DFT results

compound & space group & case & method & remark & workfunction [eV] \\
\hline
TaRuAu(110) slab & No. 107 & 7.0-Å-thick slab & LAK & - & 4.76 \\
CrRh$_{2}$Co(100) slab & No. 139 & 3.7-Å-thick slab & HSE06 & - & 4.39 \\
Sc$_{5}$Ru$_{4}$Au(110) slab & No. 123 & 4.5-Å-thick slab & LDA & - & 3.07 \\
NbNiCuAl(110) slab & No. 216 & 6.3-Å-thick slab & HSE12 & - & 4.62 \\
CaAl4 & I4/mmm & (100) surface, 8.6 Å film & HSE06 & - & 3.93 \\
Zr$_{2}$Ta$_{2}$Rh(110) slab & No. 139 & 9.4-Å-thick slab & PBEsol & - & 4.23 \\
NbRu3Ge2 & P4/mmm & (110) surface, 10.6 Å film & r2SCAN+D3(BJ)+SOC & - & 4.44 \\
In$_{2}$SeS(100) slab & No. 10 & 18.5-Å-thick slab & HSE03+SOC & doubtful & 5.38 \\
BaAuZnGa$_{2}$(100) slab & No. 119 & 4.6-Å-thick slab & N12 & - & 2.93 \\
ZrBi & P213 & (001) surface, 11.5 Å film & r2SCAN & - & 3.98 \\
MnIr3 & Pm-3m & (111) surface, 6.5 Å film & r2SCAN+rVV10 & - & 5.15 \\
TiNiGeSi(100) slab & No. 31 & 5.8-Å-thick slab & PBEsol & - & 4.50 \\
Sc$_{5}$AsSe$_{5}$(100) slab & No. 12 & 11.4-Å-thick slab & HSE12s & - & 3.59 \\
Hf$_{6}$Sn$_{2}$Ge(10$\bar{1}$0) slab & No. 189 & 13.1-Å-thick slab & HSE06 & - & 3.99 \\
RhPt4Al5 & P4/m & (101) surface, 5.6 Å film & HSE06 & - & 4.51 \\
Sc$_{2}$Pt$_{2}$Ga(100) slab & No. 71 & 8.5-Å-thick slab & PBEsol & - & 4.25 \\
Ag6Cu & R-3 & (11-20) surface, 11.2 Å film & HSE06 & - & 4.05 \\
Mg$_{3}$Y$_{3}$Au$_{2}$Cu(10$\bar{1}$0) slab & No. 189 & 6.5-Å-thick slab & r2SCAN+SOC & - & 3.07 \\
Sc$_{3}$RuAl$_{3}$Sn$_{2}$(10$\bar{1}$0) slab & No. 189 & 6.0-Å-thick slab & vdW-DF-cx & - & 3.59 \\
Zr$_{4}$CN$_{3}$(110) slab & No. 123 & 4.6-Å-thick slab & rVV10 & - & 3.21 \\
ScCuIn(11$\bar{2}$0) slab & No. 194 & 6.7-Å-thick slab & HSE06 & - & 4.31 \\
RhPtGe(110) slab & No. 216 & 6.1-Å-thick slab & MS-PBEl & - & 5.01 \\
CoNi$_{5}$(100) slab & No. 65 & 10.4-Å-thick slab & optB88-vdW & - & 4.62 \\
MgY$_{2}$Se$_{3}$(110) slab & No. 139 & 11.2-Å-thick slab & r2SCAN & - & 2.77 \\